Formula, System, Method, Remark, Segregation energy at the preferred site with respect to the substitutional position in bulk Mo (negative = exothermic) [eV]
La at the Σ7 (321)/[-111] symmetric tilt GB in bcc Mo, one solute atom per 0.93 nm², RPBE, the same calculation in r2SCAN missed its lab check, -2.36